| Crystal | Symmetry | Case | Functional | Result | expt. |
|---|---|---|---|---|---|
| Sr2IrO4 | I4/mmm | - | r2SCAN | density 7.39 g cm⁻³; energy relative to the most stable decomposition products 26 meV/atom; cohesive energy per atom 5.33 eV atom⁻¹; density of states at the Fermi energy 0.30 per eV per atom | - |
| MnTiO3 | R3c | - | r²SCAN+U | density 4.65 g cm⁻³; energy relative to the most stable decomposition products 37 meV/atom | density 4.68 g/cm³ (LiNbO3 structure (MnTiO3-II)) |
| Ga4GeSb2Se | I-42m | - | r²SCAN+rVV10 | density 5.39 g cm⁻³; energy relative to the most stable decomposition products 27 meV/atom; cohesive energy per atom 3.31 eV atom⁻¹ | - |
| Co7Pt3 | C2/m | - | r2SCAN | density 13.32 g cm⁻³; energy relative to the most stable decomposition products 41 meV/atom; cohesive energy per atom 5.09 eV atom⁻¹; density of states at the Fermi energy 0.70 per eV per atom | - |
| BaSrZnP₂ | #36 | - | r²SCAN+rVV10 | density 4.41 g cm⁻³; energy relative to the most stable decomposition products -5 meV/atom; cohesive energy per atom 3.71 eV atom⁻¹ | - |
| Zr₂O(AsO₄)₂ | #12 | - | r2SCAN | density 4.25 g cm⁻³; energy relative to the most stable decomposition products -18 meV/atom; cohesive energy per atom 5.74 eV atom⁻¹ | - |
| Ba₂(O₂)F₂ | #12 | - | r2SCAN | density 5.29 g cm⁻³; energy relative to the most stable decomposition products 18 meV/atom; cohesive energy per atom 5.04 eV atom⁻¹ | - |
| Y₄GeSi₃ | #25 | - | r2SCAN | density 4.84 g cm⁻³; energy relative to the most stable decomposition products 5 meV/atom; cohesive energy per atom 5.21 eV atom⁻¹; density of states at the Fermi energy 0.46 per eV per atom | - |
| GdGaCl | R-3m | - | r²SCAN+rVV10 | density 5.98 g cm⁻³; energy relative to the most stable decomposition products -1 meV/atom; cohesive energy per atom 4.49 eV atom⁻¹; density of states at the Fermi energy 0.08 per eV per atom | - |
| Cu₄(SO₄)Te | #198 | - | r2SCAN | density 5.81 g cm⁻³; energy relative to the most stable decomposition products 74 meV/atom; cohesive energy per atom 3.90 eV atom⁻¹ | - |
| MgV4O10 | P-1 | - | r²SCAN+U | density 3.54 g cm⁻³; energy relative to the most stable decomposition products 20 meV/atom | - |
| La₂Ni₃Ge | #166 | - | r2SCAN | density 8.37 g cm⁻³; energy relative to the most stable decomposition products 155 meV/atom; cohesive energy per atom 4.65 eV atom⁻¹; density of states at the Fermi energy 0.81 per eV per atom | - |
| Sc₂SnSb | #63 | - | r2SCAN | density 5.56 g cm⁻³; energy relative to the most stable decomposition products 23 meV/atom; cohesive energy per atom 4.35 eV atom⁻¹; density of states at the Fermi energy 0.38 per eV per atom | - |
| BeAs₂ | #98 | - | r²SCAN+rVV10 | density 4.91 g cm⁻³; energy relative to the most stable decomposition products 244 meV/atom; cohesive energy per atom 3.33 eV atom⁻¹ | - |
| Mn₃Fe₃Ga₂ | #115 | - | r2SCAN | density 7.50 g cm⁻³; energy relative to the most stable decomposition products 47 meV/atom; cohesive energy per atom 3.77 eV atom⁻¹; density of states at the Fermi energy 0.48 per eV per atom | - |
| Ba2Zn5Ge3 | Ibam | - | r2SCAN | density 6.32 g cm⁻³; energy relative to the most stable decomposition products 16 meV/atom; cohesive energy per atom 2.72 eV atom⁻¹; density of states at the Fermi energy 0.30 per eV per atom | - |
| InSbO₄ | #14 | NM calculation | r2SCAN | density 6.81 g cm⁻³; cohesive energy per atom 4.44 eV atom⁻¹ | InSbO4 (monoclinic): density 6.89 g/cm³ |
| Ti3AlC2 | P63/mmc | - | r2SCAN | density 4.25 g cm⁻³; energy relative to the most stable decomposition products -9 meV/atom; cohesive energy per atom 6.36 eV atom⁻¹; density of states at the Fermi energy 0.28 per eV per atom | density 4.25 g/cm³ (hexagonal MAX phase, theoretical density) |
| MgHgSe₂ | #122 | - | r2SCAN | density 5.71 g cm⁻³; energy relative to the most stable decomposition products 17 meV/atom; cohesive energy per atom 2.66 eV atom⁻¹ | - |
| SrYScTe4 | P2/m | - | r²SCAN+rVV10 | density 5.08 g cm⁻³; energy relative to the most stable decomposition products 36 meV/atom; cohesive energy per atom 4.60 eV atom⁻¹ | - |
| Sc₂SeS₂ | #70 | - | r2SCAN | density 3.46 g cm⁻³; energy relative to the most stable decomposition products 1 meV/atom; cohesive energy per atom 5.42 eV atom⁻¹ | - |
| Li₅Cd₇ | #12 | - | r2SCAN | density 6.09 g cm⁻³; energy relative to the most stable decomposition products 27 meV/atom; cohesive energy per atom 1.50 eV atom⁻¹; density of states at the Fermi energy 0.25 per eV per atom | - |
| ceria (CeO₂) | #225 | - | r2SCAN | density 7.11 g cm⁻³; energy relative to the most stable decomposition products -129 meV/atom; cohesive energy per atom 6.94 eV atom⁻¹ | density 7.3 g/cm³ (cubic) |
| Sr2CaWO6 | P21/c | - | r2SCAN | density 5.93 g cm⁻³; energy relative to the most stable decomposition products -38 meV/atom; cohesive energy per atom 6.13 eV atom⁻¹ | - |
| Ca₂Ti₃O₈ | #12 | - | r2SCAN | density 3.66 g cm⁻³; energy relative to the most stable decomposition products 9 meV/atom; cohesive energy per atom 6.56 eV atom⁻¹ | - |
| Rh2InSi | Pmmn | - | r2SCAN | density 8.81 g cm⁻³; energy relative to the most stable decomposition products 17 meV/atom; cohesive energy per atom 5.17 eV atom⁻¹; density of states at the Fermi energy 0.30 per eV per atom | - |
| HfTiN₂ | #166 | - | r2SCAN | density 9.95 g cm⁻³; energy relative to the most stable decomposition products 41 meV/atom; cohesive energy per atom 7.05 eV atom⁻¹; density of states at the Fermi energy 0.39 per eV per atom | - |
| CsBiMnCl₆ | #149 | - | r²SCAN+rVV10 | density 3.30 g cm⁻³; energy relative to the most stable decomposition products 40 meV/atom; cohesive energy per atom 3.25 eV atom⁻¹ | - |
| Sr₄Te₃ | #166 | - | optB86b-vdW | density 4.33 g cm⁻³; energy relative to the most stable decomposition products 60 meV/atom; density of states at the Fermi energy 0.22 per eV per atom | - |
| CsNdZnTe₃ | #63 | - | r²SCAN+rVV10 | density 5.41 g cm⁻³ | density 5.45 g/cm³ (orthorhombic, 153 K, calculated from X-ray cell) |
| GaMo₄Te₄Se₄ | #216 | - | r2SCAN | density 6.86 g cm⁻³; energy relative to the most stable decomposition products -15 meV/atom; cohesive energy per atom 3.97 eV atom⁻¹ | - |
| YCo₂B₂ | #139 | - | r2SCAN | density 6.46 g cm⁻³; cohesive energy per atom 5.72 eV atom⁻¹; density of states at the Fermi energy 0.298 per eV per atom | - |